DFT results

| crystal | space group | system | lab value | functional | remark | result |
|---|---|---|---|---|---|---|
| ZrTaS4 | P2/m | two-dimensional crystal, 1 layer | - | LDA | - | DOS near EF (about ±0.2 eV) 0.377 states/eV per atom |
| TaSe2 | - | two-dimensional crystal | - | PBE | - | a-axis lattice constant 3.473 Å; vertical height h between the lowest and highest atoms 3.358 Å |
| SnGe2Sb2Te6 | Cm | Sb(i)⁰, 33-atom cell, from the pure elements | - | r²SCAN+rVV10 | doubtful: it includes the strain energy of another functional's geometry | formation enthalpy 1.51 eV |
| (10-10)-oriented wurtzite GaAs surface | - | 10.4 Å film | GaAs (F-43m): ionisation energy 5.5 eV (photoemission threshold) | rSCAN | - | ionization energy 5.22 eV |